Calculated properties

| Compound | Space group | Functional | Result |
|---|---|---|---|
| In3AlAs3P | Pmm2 | HSE06 | maximum zone-centre vibrational frequency of the computational cell 374.7 cm-1; energy of mixing ΔE_mix (reference states: In3AlP4 and In3AlAs4, both in space group Pmm2) 4.033 meV/atom |
| MgCdSi2Sb2As2 | C2 | HSE06 | maximum zone-centre vibrational frequency of the computational cell 372.4 cm-1; energy of mixing ΔE_mix (reference states: MgCdSi2As4 and MgCdSi2Sb4, both in space group I-4) 25.42 meV/atom |